Relaxed structures from a DFT study of these cases:
- an O vacancy with added N near the interface of monoclinic HfO2(001) on amorphous SiO2
- an O vacancy near the interface of monoclinic HfO2(001) on amorphous SiO2

They can include metastable forms and reference structures, such as a clean host or a free molecule. Learned potentials proposed many of the starting structures, and made any amorphous part.

A periodic cell (Hf50NO177Si39, charge +5), relaxed in r2SCAN:
267
Lattice="11.4649 0 0 0.1224 11.5557 0 0 0 26.6217" pbc="T T T"
O 0.541 4.096 0.029
O 10.501 1.842 0.072
O 2.898 8.661 0.078
O 7.948 8.851 0.094
O 3.466 11.334 0.106
O 1.21 6.754 0.201
O 6.11 4.157 0.269
O 2.784 2.301 0.498
O 9.649 5.295 0.54
O 0.595 9.321 0.47
O 7.461 0.29 0.568
Hf 5.687 11.402 0.61
O 5.468 7.001 0.729
Hf 3.552 6.798 0.925
Hf 10.002 9.02 0.935
Hf 0.782 2.249 1.183
Hf 7.736 4.519 1.188
Hf 9.143 0.803 1.351
Hf 4.681 3.19 1.354
Hf 0.13 5.59 1.549
Hf 2.403 10.105 1.534
Hf 6.818 8.021 1.641
O 1.199 0.327 1.784
O 8.285 2.708 1.776
O 3.596 4.924 1.757
O 5.832 9.755 1.881
O 10.653 7.377 2.009
O 5.453 1.462 2.358
O 7.741 6.184 2.441
O 10.126 10.707 2.384
O 0.9 3.79 2.525
O 3.281 8.355 2.573
O 10.807 1.761 2.721
O 8.605 8.683 2.709
O 6.284 4.046 2.796
O 3.818 10.956 2.836
O 1.648 6.285 2.851
O 8.115 0.564 3.232
O 3.496 2.849 3.196
O 10.314 5.127 3.219
O 1.216 9.729 3.256
O 5.867 7.595 3.466
Hf 0.206 0.007 3.621
Hf 7.13 2.299 3.621
Hf 2.61 4.631 3.67
Hf 9.501 6.979 3.668
Hf 4.827 9.359 3.743
Hf 3.96 1.075 3.999
Hf 8.665 10.327 4.041
Hf 10.851 3.369 4.11
Hf 6.31 5.71 4.121
Hf 1.767 7.952 4.112
O 1.927 0.759 4.456
O 8.845 3.02 4.51
O 4.31 5.402 4.49
O 6.646 10.042 4.469
O 11.229 7.559 4.6
O 5.85 1.336 5.029
O 10.521 10.566 5.042
O 1.287 3.652 5.095
O 8.209 5.937 5.098
O 3.629 8.275 5.189
O 11.134 1.486 5.337
O 6.588 3.824 5.365
O 8.95 8.398 5.373
O 4.377 10.727 5.433
O 2.054 6.107 5.459
O 3.575 2.123 5.851
O 10.484 4.422 5.94
O 1.357 9.058 5.941
O 8.257 11.38 5.875
O 5.95 6.659 6.028
Hf 1.587 1.775 6.249
Hf 8.481 4.058 6.3
Hf 3.93 6.391 6.343
Hf 10.847 8.639 6.314
Hf 6.298 10.997 6.261
Hf 5.299 2.812 6.632
Hf 9.867 0.457 6.657
Hf 7.73 7.329 6.718
Hf 0.742 5.093 6.762
Hf 3.09 9.683 6.77
O 6.768 9.156 7.112
O 8.98 2.265 7.192
O 4.36 4.592 7.164
O 2.208 11.521 7.178
O 11.325 6.917 7.303
O 10.846 10.323 7.645
O 6.203 1.125 7.656
O 1.623 3.395 7.715
O 8.587 5.67 7.75
O 3.973 7.98 7.828
O 0.046 1.308 7.939
O 7.012 3.631 7.979
O 2.418 5.952 8.127
O 9.3 8.225 8.081
O 4.825 10.543 8.096
O 4.17 2.462 8.423
O 8.705 0.041 8.504
O 11.101 4.723 8.601
O 6.657 7.003 8.646
O 1.936 9.296 8.582
Hf 5.716 8.733 8.806
Hf 0.935 11.1 8.8
Hf 7.9 1.882 8.92
Hf 3.305 4.259 8.961
Hf 10.206 6.532 9.079
Hf 4.796 0.768 9.181
Hf 0.085 2.924 9.314
Hf 7.149 5.163 9.373
Hf 9.301 9.851 9.376
Hf 2.431 7.562 9.494
O 5.111 4.935 9.84
O 2.958 11.547 9.756
O 9.618 2.354 9.922
O 7.143 9.618 9.93
O 0.538 6.986 10.073
O 11.183 10.172 10.172
O 1.938 3.247 10.309
O 6.453 0.815 10.367
O 8.959 5.332 10.366
O 0.593 1.004 10.502
O 7.266 3.274 10.544
O 4.513 8.007 10.553
N 3.677 10.875 10.67
O 2.907 5.67 10.76
O 9.69 7.915 10.762
O 4.17 1.885 10.893
O 9.012 11.009 11.143
O 11.157 3.892 11.208
O 2.066 8.752 11.277
O 6.767 6.187 11.503
Hf 2.283 1.57 11.6
Hf 9.11 3.591 11.598
Hf 4.843 5.874 11.596
Hf 10.693 0.023 11.818
Hf 11.524 8.195 11.827
Hf 7.237 10.433 11.801
Hf 5.966 2.154 11.95
O 3.159 11.147 11.882
Hf 1.316 4.749 11.959
Hf 3.811 9.116 12.111
Hf 8.452 6.995 12.474
O 4.905 4.015 12.609
O 7.773 8.811 12.593
O 1.48 6.796 12.739
O 11.035 9.874 12.684
O 9.649 1.654 12.813
O 7.225 0.62 12.945
O 2.42 3.13 12.854
O 5.412 10.306 12.942
O 0.922 0.621 13.057
O 7.547 3.015 13.059
O 9.271 4.921 13.098
O 4.007 7.393 13.118
O 10.504 7.004 13.203
O 4.679 1.26 13.291
O 0.354 4.684 13.643
Si 8.26 1.68 13.694
Si 3.688 3.744 13.698
Si 2.652 6.762 13.846
O 3.092 5.23 13.892
Si 10.498 5.508 14.02
O 1.683 9.787 14.218
Si 5.173 11.481 14.154
O 8.185 6.911 14.427
Si 0.961 11.301 14.438
O 3.985 10.787 14.977
O 10.902 11.105 14.978
O 4.003 3.062 15.063
O 2.307 7.438 15.237
O 6.105 0.243 15.318
O 8.22 1.62 15.298
O 8.992 9.219 15.496
O 1.71 0.449 15.606
O 10.371 5.348 15.603
Si 1.612 8.854 15.606
Si 8.318 7.746 15.804
O 11.518 8.729 15.927
Si 10.372 9.898 15.977
Si 6.895 1.309 16.258
Si 3.039 11.118 16.265
O 6.832 7.89 16.374
O 6.061 2.681 16.517
Si 4.636 3.459 16.518
O 4.699 5.072 16.581
O 2.436 9.673 16.725
O 9.173 7.045 17.005
Si 10.317 5.907 17.139
O 3.629 0.359 17.442
O 10.276 10.506 17.441
O 0.283 6.557 17.524
O 3.549 2.966 17.584
O 4.62 7.609 17.563
O 7.223 0.655 17.68
Si 4.269 6.042 17.838
Si 6.103 8.26 17.76
O 6.266 9.853 17.881
O 2.708 5.902 18.143
O 10.043 4.776 18.288
Si 3.158 1.62 18.382
O 1.58 1.487 18.663
Si 7.052 10.987 18.733
Si 1.305 6.366 18.771
Si 10.104 10.592 19.047
O 5.171 5.5 19.064
O 6.713 7.619 19.123
O 8.504 10.577 19.338
O 10.733 0.375 19.537
O 1.476 7.742 19.58
O 4.05 1.639 19.701
Si 10.787 4.399 19.719
Si 0.452 1.429 19.843
O 0.702 5.245 19.762
O 10.851 9.349 19.771
O 11.176 2.851 19.884
O 6.012 11.303 19.921
Si 6.227 6.328 19.969
O 7.492 5.414 20.325
Si 0.809 8.923 20.435
O 1.873 10.156 20.44
Si 4.884 0.717 20.726
O 9.884 4.777 21.007
O 1.246 1.017 21.218
O 5.45 6.721 21.349
O 5.907 1.645 21.546
Si 8.4 4.966 21.582
Si 2.244 11.241 21.602
O 3.854 11.518 21.612
O 5.243 4.126 21.952
O 0.567 8.492 21.989
O 7.791 3.561 22.174
Si 6.294 2.962 22.366
Si 5.046 5.646 22.482
O 8.349 6.141 22.73
O 1.728 10.604 23.027
O 3.56 5.796 23.052
Si 0.765 9.315 23.363
O 5.995 5.812 23.792
O 6.086 2.487 23.918
Si 7.393 6.556 23.98
O 10.797 9.768 23.958
O 7.131 8.126 24.249
O 10.15 0.682 24.296
O 1.693 4.732 24.338
O 11.272 2.973 24.384
Si 3.219 5.173 24.503
O 8.292 10.395 24.466
O 3.552 1.417 24.582
O 1.358 8.374 24.553
O 10.677 5.48 24.746
Si 9.823 10.75 24.756
Si 4.818 2.437 24.877
O 4.11 3.882 24.943
Si 0.326 4.359 25.03
Si 11.107 1.601 25.165
Si 7.293 9.387 25.248
O 8.099 5.99 25.354
O 1.133 1.06 25.677
O 3.442 6.222 25.681
O 5.962 10.182 25.69
Si 9.659 6.186 25.768
Si 2.765 1.089 25.959
O 10.129 7.694 26.012
Si 1.406 8.232 26.145
O 5.222 1.835 26.364
O 9.96 10.77 26.398

A periodic cell (Hf50NO177Si39, charge +4, net moment 1 μB), relaxed in HSE06:
267
Lattice="11.4649 0 0 0.1224 11.5557 0 0 0 26.6217" pbc="T T T"
O 0.534 4.09 0.035
O 10.497 1.842 0.08
O 2.909 8.654 0.078
O 7.959 8.851 0.09
O 3.454 11.328 0.114
O 1.24 6.744 0.238
O 6.118 4.153 0.299
O 2.784 2.303 0.497
O 9.642 5.304 0.54
O 0.614 9.308 0.49
O 7.462 0.282 0.58
Hf 5.707 11.395 0.564
O 5.52 7.015 0.711
Hf 3.607 6.789 0.838
Hf 10.017 9.024 0.925
Hf 0.784 2.249 1.181
Hf 7.731 4.522 1.207
Hf 4.685 3.193 1.336
Hf 9.129 0.807 1.351
Hf 0.131 5.601 1.548
Hf 2.401 10.097 1.536
Hf 6.827 8.043 1.644
O 1.199 0.326 1.793
O 8.294 2.717 1.805
O 3.599 4.946 1.762
O 5.817 9.763 1.878
O 10.657 7.385 2.032
O 5.451 1.488 2.369
O 10.121 10.719 2.393
O 0.893 3.797 2.524
O 7.743 6.198 2.462
O 3.265 8.359 2.583
O 10.819 1.768 2.727
O 8.615 8.69 2.716
O 6.297 4.06 2.817
O 1.606 6.271 2.902
O 3.805 10.958 2.855
O 8.117 0.568 3.238
O 3.481 2.853 3.177
O 10.297 5.127 3.214
O 1.206 9.73 3.262
O 5.86 7.602 3.462
Hf 0.205 0.008 3.613
Hf 7.135 2.303 3.611
Hf 2.613 4.635 3.652
Hf 9.501 6.978 3.667
Hf 4.814 9.359 3.731
Hf 3.957 1.089 3.984
Hf 8.665 10.332 4.039
Hf 10.847 3.379 4.104
Hf 6.309 5.725 4.123
Hf 1.755 7.951 4.111
O 1.923 0.777 4.453
O 8.845 3.025 4.534
O 4.308 5.399 4.507
O 6.642 10.048 4.468
O 11.222 7.536 4.643
O 5.839 1.346 5.031
O 1.275 3.664 5.094
O 8.199 5.948 5.119
O 10.514 10.572 5.052
O 3.615 8.28 5.196
O 11.132 1.493 5.339
O 6.593 3.833 5.377
O 8.952 8.401 5.388
O 4.377 10.72 5.441
O 2.058 6.114 5.491
O 3.572 2.148 5.837
O 10.482 4.456 5.932
O 1.348 9.066 5.937
O 8.252 11.392 5.867
O 5.948 6.681 6.024
Hf 1.585 1.79 6.228
Hf 6.296 11.004 6.242
Hf 8.486 4.073 6.3
Hf 3.934 6.402 6.333
Hf 10.848 8.641 6.324
Hf 9.859 0.465 6.65
Hf 5.296 2.828 6.619
Hf 7.726 7.342 6.728
Hf 0.738 5.102 6.769
Hf 3.076 9.686 6.762
O 6.761 9.168 7.118
O 8.979 2.276 7.202
O 4.382 4.617 7.19
O 2.195 11.523 7.161
O 11.37 6.954 7.396
O 6.185 1.141 7.649
O 10.829 10.33 7.649
O 1.603 3.405 7.707
O 8.582 5.689 7.778
O 3.955 7.986 7.834
O 0.039 1.304 7.932
O 7.011 3.644 7.986
O 9.294 8.223 8.089
O 4.817 10.551 8.109
O 2.418 5.947 8.161
O 4.16 2.478 8.408
O 8.685 0.043 8.489
O 11.053 4.712 8.574
O 1.905 9.283 8.577
O 6.628 7.002 8.652
Hf 5.709 8.745 8.806
Hf 0.934 11.114 8.783
Hf 7.887 1.883 8.908
Hf 3.341 4.276 8.965
Hf 10.192 6.516 9.093
Hf 4.778 0.787 9.159
Hf 0.061 2.925 9.292
Hf 7.111 5.166 9.391
Hf 9.303 9.864 9.367
Hf 2.458 7.566 9.496
O 2.806 0.046 9.71
O 9.598 2.335 9.924
O 5.111 4.919 9.918
O 7.146 9.608 9.939
O 11.175 10.239 10.165
O 1.906 3.353 10.29
O 0.563 6.702 10.296
O 6.417 0.809 10.355
O 8.908 5.366 10.404
O 0.594 1.069 10.505
O 7.263 3.263 10.537
O 4.445 8.12 10.502
N 3.563 10.924 10.648
O 9.761 7.941 10.73
O 2.975 5.747 10.779
O 4.134 1.897 10.89
O 9.006 11.017 11.135
O 11.108 3.888 11.16
O 2.012 8.763 11.225
Hf 2.25 1.685 11.616
Hf 9.096 3.58 11.588
O 6.725 6.213 11.564
Hf 1.208 4.973 11.739
Hf 4.824 5.827 11.729
Hf 10.689 0.061 11.8
Hf 7.247 10.417 11.805
O 3.04 11.202 11.827
Hf 5.949 2.14 11.944
Hf 11.524 8.223 11.873
Hf 3.755 9.186 12.072
Hf 8.445 6.972 12.492
O 4.94 3.946 12.617
O 7.809 8.805 12.595
O 11.041 9.92 12.684
O 9.63 1.656 12.816
O 2.399 3.265 12.807
O 1.525 6.9 12.811
O 7.215 0.617 12.937
O 5.379 10.349 12.887
O 7.538 3.011 13.044
O 0.882 0.646 13.073
O 9.306 4.904 13.096
O 4.048 7.529 13.112
O 10.503 7.006 13.206
O 4.681 1.297 13.316
O 0.429 4.761 13.526
Si 8.24 1.682 13.689
Si 3.67 3.772 13.674
O 3.362 5.361 13.776
Si 2.732 6.833 13.855
Si 10.551 5.49 13.987
Si 5.168 11.5 14.133
O 1.685 9.784 14.214
O 8.168 6.866 14.425
Si 0.934 11.289 14.432
O 3.969 10.822 14.946
O 10.899 11.055 15.016
O 3.876 3.122 15.072
O 6.117 0.197 15.296
O 8.189 1.626 15.29
O 2.396 7.458 15.27
O 9.037 9.127 15.518
O 1.684 0.45 15.59
O 10.453 5.285 15.566
Si 1.654 8.859 15.612
Si 8.334 7.671 15.816
O 0.105 8.694 15.943
Si 10.398 9.834 16.006
Si 6.861 1.293 16.238
Si 3.032 11.148 16.24
O 5.992 2.651 16.446
O 6.863 7.831 16.403
Si 4.588 3.464 16.506
O 4.691 5.072 16.586
O 2.462 9.701 16.718
O 9.19 6.923 16.979
Si 10.359 5.817 17.115
O 3.624 0.394 17.407
O 0.301 6.494 17.517
O 10.281 10.42 17.471
O 3.538 2.98 17.606
O 4.645 7.603 17.577
O 7.186 0.662 17.669
Si 4.28 6.041 17.85
Si 6.133 8.24 17.776
O 6.316 9.827 17.869
O 2.725 5.915 18.173
O 10.087 4.684 18.256
Si 3.154 1.623 18.388
O 1.583 1.48 18.67
Si 7.051 10.985 18.727
Si 1.302 6.335 18.785
O 5.19 5.485 19.056
O 6.73 7.601 19.141
Si 10.106 10.568 19.072
O 8.505 10.608 19.34
O 10.754 0.349 19.513
O 1.422 7.713 19.589
O 4.052 1.616 19.697
Si 10.802 4.348 19.716
O 0.713 5.197 19.756
O 10.82 9.332 19.832
Si 0.462 1.396 19.856
O 11.179 2.809 19.923
O 5.996 11.278 19.901
Si 6.237 6.305 19.972
O 7.489 5.378 20.32
Si 0.786 8.894 20.465
O 1.868 10.107 20.455
Si 4.886 0.693 20.72
O 9.879 4.756 20.977
O 1.257 0.974 21.22
O 5.45 6.697 21.341
O 5.916 1.625 21.524
Si 8.404 4.934 21.572
Si 2.253 11.199 21.602
O 3.86 11.486 21.598
O 5.269 4.105 21.95
O 0.566 8.46 22.018
O 7.801 3.53 22.171
Si 6.303 2.93 22.362
Si 5.056 5.622 22.477
O 8.356 6.119 22.705
O 3.564 5.748 23.027
O 1.749 10.566 23.031
Si 0.773 9.294 23.383
O 6.008 5.819 23.774
O 6.076 2.436 23.902
Si 7.412 6.553 23.957
O 10.812 9.776 23.962
O 7.164 8.123 24.229
O 10.157 0.681 24.307
O 1.711 4.699 24.348
O 11.262 2.974 24.395
Si 3.238 5.147 24.491
O 8.308 10.392 24.47
O 3.533 1.396 24.576
O 1.352 8.36 24.579
O 10.701 5.483 24.756
Si 9.835 10.748 24.768
Si 4.807 2.405 24.863
O 4.129 3.857 24.925
Si 0.339 4.353 25.035
Si 11.104 1.604 25.176
Si 7.309 9.378 25.238
O 8.126 5.991 25.321
O 3.494 6.21 25.636
O 1.131 1.077 25.698
O 5.969 10.158 25.67
Si 9.672 6.186 25.765
Si 2.769 1.087 25.966
O 10.152 7.684 26.032
Si 1.411 8.212 26.169
O 5.201 1.812 26.353
O 9.982 10.766 26.402

A periodic cell (Hf50NO177Si39, charge +3), relaxed in HSE06:
267
Lattice="11.4649 0 0 0.1224 11.5557 0 0 0 26.6217" pbc="T T T"
O 0.528 4.094 0.039
O 10.492 1.845 0.089
O 2.893 8.659 0.078
O 7.947 8.855 0.094
O 3.451 11.336 0.114
O 1.217 6.75 0.227
O 6.12 4.161 0.305
O 2.778 2.31 0.502
O 9.631 5.306 0.533
O 0.6 9.315 0.493
O 7.457 0.287 0.586
Hf 5.7 11.407 0.595
O 5.491 7.029 0.723
Hf 3.58 6.795 0.865
Hf 10.005 9.029 0.935
Hf 0.779 2.251 1.193
Hf 7.731 4.518 1.22
Hf 9.122 0.811 1.367
Hf 4.688 3.201 1.354
Hf 2.397 10.103 1.54
Hf 0.123 5.604 1.556
Hf 6.817 8.039 1.652
O 1.194 0.332 1.793
O 8.291 2.715 1.813
O 3.595 4.941 1.762
O 5.823 9.768 1.887
O 10.635 7.379 2.016
O 5.447 1.482 2.371
O 10.114 10.719 2.393
O 0.887 3.798 2.529
O 7.732 6.197 2.458
O 3.264 8.364 2.576
O 10.813 1.766 2.732
O 8.607 8.693 2.717
O 6.289 4.053 2.821
O 3.807 10.961 2.847
O 1.616 6.279 2.878
O 8.11 0.569 3.25
O 3.485 2.857 3.19
O 10.298 5.131 3.22
O 1.208 9.738 3.259
O 5.861 7.604 3.471
Hf 0.199 0.009 3.624
Hf 7.124 2.304 3.635
Hf 2.605 4.638 3.663
Hf 9.492 6.983 3.674
Hf 4.816 9.364 3.743
Hf 3.95 1.085 4
Hf 10.841 3.376 4.117
Hf 6.3 5.721 4.135
Hf 1.755 7.955 4.112
Hf 8.651 10.331 4.057
O 1.917 0.775 4.454
O 8.838 3.025 4.529
O 4.301 5.406 4.498
O 6.636 10.048 4.481
O 11.216 7.571 4.602
O 5.835 1.339 5.042
O 10.509 10.577 5.05
O 1.273 3.662 5.095
O 8.194 5.947 5.111
O 3.617 8.279 5.187
O 11.13 1.491 5.344
O 6.583 3.818 5.38
O 8.944 8.402 5.381
O 4.373 10.728 5.429
O 2.049 6.111 5.464
O 3.565 2.127 5.846
O 10.474 4.429 5.939
O 1.349 9.058 5.928
O 8.25 11.376 5.889
O 5.94 6.662 6.032
Hf 1.579 1.778 6.249
Hf 8.472 4.062 6.309
Hf 3.92 6.39 6.346
Hf 10.843 8.652 6.317
Hf 6.285 11.005 6.275
Hf 9.862 0.463 6.673
Hf 5.284 2.805 6.652
Hf 7.714 7.345 6.733
Hf 0.733 5.1 6.762
Hf 3.083 9.686 6.762
O 6.753 9.162 7.125
O 8.97 2.271 7.201
O 4.351 4.59 7.166
O 2.19 11.516 7.159
O 11.31 6.92 7.297
O 10.837 10.327 7.65
O 6.184 1.124 7.674
O 1.601 3.401 7.708
O 8.565 5.678 7.758
O 3.962 7.983 7.814
O 0.053 1.301 7.942
O 7.002 3.637 7.987
O 2.416 5.951 8.121
O 9.295 8.227 8.082
O 4.814 10.543 8.081
O 4.147 2.461 8.426
O 8.7 0.053 8.503
O 1.922 9.283 8.549
O 11.087 4.727 8.593
O 6.647 7.024 8.648
Hf 5.686 8.748 8.823
Hf 0.972 11.099 8.817
Hf 7.871 1.887 8.925
Hf 3.306 4.252 8.963
Hf 10.2 6.535 9.072
Hf 4.75 0.756 9.232
Hf 0.075 2.925 9.308
Hf 7.131 5.178 9.38
Hf 9.294 9.866 9.366
Hf 2.426 7.569 9.478
O 5.097 4.971 9.836
O 2.927 11.537 9.776
O 9.606 2.363 9.921
O 7.127 9.625 9.936
O 0.523 7.001 10.054
O 11.173 10.183 10.161
O 1.923 3.249 10.289
O 6.461 0.847 10.371
O 8.944 5.352 10.373
O 0.572 1.016 10.492
O 7.276 3.304 10.538
O 4.445 8.006 10.517
O 2.888 5.663 10.745
N 3.84 10.918 10.659
O 9.68 7.913 10.758
O 4.185 1.963 10.912
O 9.011 11.004 11.131
O 11.159 3.903 11.197
O 2.005 8.796 11.236
O 6.746 6.216 11.502
Hf 2.301 1.525 11.551
Hf 9.119 3.601 11.582
Hf 4.814 5.934 11.588
Hf 10.688 0.023 11.801
Hf 11.502 8.2 11.803
Hf 7.233 10.431 11.81
Hf 5.974 2.179 11.945
Hf 1.337 4.729 11.949
O 3.304 11.248 11.931
Hf 3.71 9.241 12.057
Hf 8.444 6.995 12.472
O 4.936 4.041 12.598
O 7.798 8.815 12.598
O 1.461 6.812 12.697
O 11.05 9.883 12.679
O 9.676 1.65 12.821
O 2.438 3.101 12.825
O 7.27 0.608 12.95
O 0.922 0.596 13.039
O 7.586 3.013 13.041
O 5.453 10.324 12.964
O 9.277 4.933 13.089
O 3.989 7.455 13.056
O 10.496 7.014 13.21
O 4.814 1.345 13.376
Si 3.701 3.746 13.645
O 0.363 4.697 13.631
Si 8.282 1.68 13.685
O 3.097 5.253 13.74
Si 2.661 6.793 13.768
Si 10.505 5.512 14.003
Si 5.234 11.505 14.149
O 1.716 9.775 14.188
O 8.174 6.891 14.432
Si 0.955 11.271 14.408
O 3.992 10.878 14.946
O 10.911 11.059 14.983
O 3.942 3.152 15.063
O 2.332 7.423 15.188
O 6.165 0.174 15.344
O 8.221 1.641 15.293
O 9.038 9.157 15.523
O 1.674 0.422 15.596
O 10.382 5.325 15.587
Si 1.663 8.844 15.575
Si 8.327 7.703 15.812
O 0.116 8.718 15.936
Si 10.408 9.855 15.989
Si 6.901 1.3 16.245
Si 3.042 11.136 16.23
O 6.853 7.869 16.399
O 6.029 2.659 16.466
Si 4.627 3.473 16.502
O 4.718 5.082 16.605
O 2.504 9.662 16.676
O 9.167 6.978 17.011
Si 10.323 5.857 17.128
O 3.594 0.371 17.431
O 0.277 6.519 17.526
O 10.3 10.454 17.454
O 3.56 2.972 17.584
O 4.639 7.616 17.581
O 7.223 0.682 17.688
Si 6.126 8.261 17.776
Si 4.273 6.054 17.85
O 6.309 9.848 17.89
O 2.711 5.925 18.148
O 10.06 4.719 18.273
Si 3.154 1.631 18.377
O 1.58 1.531 18.67
Si 7.066 11.002 18.733
Si 1.294 6.348 18.776
O 5.157 5.509 19.082
O 6.717 7.615 19.143
Si 10.12 10.584 19.054
O 8.52 10.606 19.337
O 10.76 0.366 19.509
O 1.435 7.72 19.592
O 4.052 1.627 19.69
Si 10.788 4.372 19.72
O 0.706 5.211 19.752
O 10.838 9.347 19.811
Si 0.46 1.424 19.852
O 11.161 2.83 19.93
O 6.02 11.305 19.915
Si 6.219 6.327 19.981
O 7.472 5.395 20.322
O 1.878 10.122 20.45
Si 0.797 8.907 20.458
Si 4.889 0.713 20.718
O 9.869 4.782 20.985
O 1.259 0.991 21.212
O 5.444 6.722 21.356
O 5.905 1.655 21.527
Si 8.391 4.96 21.576
Si 2.254 11.217 21.598
O 3.862 11.503 21.595
O 5.256 4.13 21.96
O 0.567 8.479 22.01
O 7.79 3.557 22.179
Si 6.292 2.955 22.372
Si 5.045 5.646 22.49
O 8.34 6.151 22.7
O 3.555 5.773 23.042
O 1.745 10.583 23.024
Si 0.766 9.313 23.379
O 6.002 5.837 23.784
O 6.069 2.454 23.909
O 10.801 9.794 23.946
Si 7.402 6.579 23.961
O 7.144 8.145 24.234
O 10.148 0.692 24.313
O 11.254 2.98 24.402
O 1.704 4.702 24.35
Si 3.227 5.162 24.506
O 8.299 10.402 24.473
O 3.529 1.411 24.582
O 1.341 8.38 24.577
O 10.696 5.49 24.756
Si 9.826 10.756 24.771
Si 4.802 2.42 24.876
O 4.126 3.872 24.925
Si 0.332 4.36 25.043
Si 11.098 1.61 25.186
O 8.123 6.009 25.313
Si 7.296 9.396 25.252
O 1.127 1.081 25.696
O 3.476 6.219 25.652
O 5.96 10.178 25.683
Si 9.667 6.198 25.766
Si 2.765 1.096 25.973
O 10.141 7.699 26.022
Si 1.395 8.221 26.171
O 5.197 1.825 26.362
O 9.977 10.767 26.401
